{"formula": "low quartz (silica)", "case": "K_i-Al_Si complex, charge +1, spin 1/2, about C1 symmetry, nucleus: K with 8 O at 2.42 to 3.09 Å, part of the defect, 3.24 Å from the atom with the most spin", "xc": "PBEsol on HSE06 geometries", "remark": "HSE06, which gave the structure, may spread the hole too far", "eQV_zz/h for the potassium-39 nucleus [MHz]": -5.68, "site spin magnetisation (Voronoi-cell integration) [electrons]": -0.001}
{"formula": "wurtzite gallium nitride", "case": "point defect K_Ga, charge 0, spin 1, about Cs symmetry, nucleus: K with 5 N at 2.35 to 3.05 Å, part of the defect, 2.35 Å from the atom with the most spin", "xc": "PBEsol on HSE06 geometries", "remark": "the sign means little, as η is near 1", "eQV_zz/h for the potassium-39 nucleus [MHz]": 2.54}